DFT results

Within r2SCAN+rVV10 on r2SCAN geometries, one impact of a neutral 5 eV Cl atom on dimerized Si(100) (2×1) with a single F chemisorbed on every dimer atom (vertical incidence, aimed 0.1 Å from the highest Si, line passing 0.59 Å from an F at z = +1.5 Å and 0.10 Å from an Si at z = 0 (z up from the top), slab 0 K, at the projectile's peak force) (remark: not checked against measurements; one trajectory, not a mean) is found to have a PE vs. resting slab + distant projectile of 1.69 eV.